First-principles data

A Ga atom (bonded to 4 O; 3.32 Å from the defect) at interstitial H (charge +1; as a hydroxyl; nearest metals Ga at 2.4 Å, In at 2.6 Å, Zn at 2.8 Å, Ga at 3.2 Å and Zn at 3.3 Å) in a-InGaZnO4 at a low density of 4.75 g/cm³ was studied in LAK on r2SCAN geometries (remark: such values missed their lab check; a learned potential made the glass), where its ⁷¹Ga quadrupole coupling C_Q (eQV_zz/h) equals 29.6 MHz.